At the DFT (r2SCAN) level, monoclinic Rb2CuAgZn2Se4 (C2/m) (uniaxial strain ∥ [100]: -2.4%, transverse dimensions constant) shows a strain energy per atom of 1.951 meV/atom and a uniaxial normal stress (compression negative) of -0.998 GPa.

According to DFT (r2SCAN), tetragonal Al3BN2P2 (P-4m2) (biaxial ε∥ = +1.6%, (001) plane) has a strain energy per atom of 4.822 meV/atom and a mean in-plane normal stress in the tension-positive convention of 3.685 GPa.

At the GFN1-xTB (tight binding) level, trigonal Si2GeSn (P3m1) (biaxial ε∥ = -3%, (10-10) plane) shows a strain energy per atom of 19.20 meV/atom and a mean in-plane normal stress in the tension-positive convention of -4.129 GPa.

According to TM, Mg3ZnO4 (P4/mmm) (-3% uniaxial strain along [100]) has a strain energy per atom of 8.381 meV/atom and a uniaxial normal stress (compression negative) of -9.358 GPa.